Simulation summary

Q: What does HSE06 give for rhombohedral zinc metagermanate (ZnGeO3) (R-3c, #167)?
A: The theoretical minimum direct band gap is 3.83 eV, the crystallographic density D_x is 6.55 g cm⁻³ and the energy relative to the most stable decomposition products is 124 meV per atom.

Task: estimate the r2SCAN+rVV10, averaged at 300 K result for orthorhombic NbO2I (Pnma, #62).
Answer: mean hole effective mass m_h* 0.94 m₀